First-principles data

| crystal | system | method | remark | minimum log10 ratio of the uptake rate on Ru(0001) to that on SiOCH at 150 °C | minimum log10 ratio of the uptake rate on Ru(0001) to that on SiOCH at 250 °C | minimum log10 ratio of the uptake rate on Ru(0001) to that on SiOCH at 350 °C | upper bound on log10 of the uptake-rate ratio, Ru(0001) to SiOCH, at 150 °C | upper bound on log10 of the uptake-rate ratio, Ru(0001) to SiOCH, at 250 °C | upper bound on log10 of the uptake-rate ratio, Ru(0001) to SiOCH, at 350 °C |
|---|---|---|---|---|---|---|---|---|---|
| bare Ru(0001) versus methylated amorphous SiO2 (SiOCH model) with 2.8 Si-CH3 per nm² and 1.4 OH per nm² | initial uptake of (1-ethyl-1,4-cyclohexadiene)(ethylbenzene)ruthenium after the inhibitor trimethoxy(propyl)silane (100 Pa; a layer with a one-molecule gap in each cell wherever it stays), p_precursor = 10 Pa | transition-state theory on rev-vdW-DF2//r²SCAN+rVV10 (no better than guessing on published processes) | this method missed its lab check on sticking probabilities; first steps on ideal surfaces, not a film's selectivity; one patch of a glass that a learned potential made; the limits are for a further step that takes 1 s or no time; the slab may have a lower form; this approach missed its lab check on selectivity; uptake on Ru(0001) may be too high; uptake on SiOCH may be too low | 13.2 | 11.9 | 10.8 | 15.8 | 16.6 | 16.1 |